Calculated properties

| compound | case | theory | remark | base-10 logarithm of the first-order rate constant in s⁻¹ for reaction of the adsorbed reactant at 25 °C | base-10 logarithm of the first-order rate constant in s⁻¹ for reaction of the adsorbed reactant at 250 °C | base-10 logarithm of the first-order rate constant in s⁻¹ for reaction of the adsorbed reactant at 600 °C |
|---|---|---|---|---|---|---|
| amorphous SiO2 with 4.1 OH per nm² | etch step (*O)3Si(OH) + H2O(g) + H2O(g) → (*O)2Si(OH)2 + *OH + H2O(g) (H2O breaking the Si-O back bond, with a second H2O as the proton's relay), at the Si that starts bonded to O at 1.60, O at 1.63, O at 1.64 and O at 1.64 Å, whose 1.64 Å bond breaks, 1.45 nm² cell | transition-state theory on HSE06-D3(BJ)//r²SCAN+rVV10 | r2SCAN+rVV10 missed its lab check on barriers; a higher saddle may lie on the way; one patch of a glass that a learned potential made; one site of one small amorphous model; the surface is metastable, as it has a lower form | -13.9 | -3.2 | 2.4 |